DFT results

Formula & Symmetry & System & Theory & Remark & Ionization potential [eV] \\
\hline
carbon (C) & - & substitutional Ge in a sheet, 1/32 substitution & r2SCAN+D3(BJ) & - & 4.70 \\
wurtzite SnC & P63mc & (11-20) surface, 7.1 Å film, hydrogen-capped & PBEsol & - & 4.77 \\
cadmium chloride (CdCl$_2$) & - & Se replacing Cl in a sheet, 1/24 substitution & r2SCAN & doubtful & 7.56 \\
rhombohedral LaCuNCl(11$\bar{2}$0) & R3m, No. 160 & 8.0 Å thick film & PBE & - & 3.54 \\
Th2S3-type titanium(III) oxide(100) & - & 3.9 Å thick film & LDA+U & - & 4.57 \\
rhombohedral ordered Cd$_{0.5}$Zn$_{0.5}$O(11$\bar{2}$0) & R3m, No. 160 & 8.3 Å thick film & PBEsol & - & 5.64 \\
PbSnSSe & R3m & (11-20) surface, 10.7 Å film & HSE06@PBE & - & 4.76 \\
tetragonal gamma-lithium aluminum oxide(001) & - & 9.4 Å thick film & PBEsol+D3 & - & 6.32 \\